{"compound": "rhombohedral SnCdBr6", "space_group": "No. 148", "method": "DD-r²SCANH", "computed band-gap energy [eV]": 2.63}
{"compound": "ZnAl2HfN4", "space_group": "I-42m", "method": "BEEF-vdW", "computed band-gap energy [eV]": 2.76}